Simulation summary

r2SCAN gives Lu$_6$Nb$_6$C$_{11}$ (No. 12) a modulus of rigidity (G) of 119 GPa and an elastic modulus (E) of 297 GPa.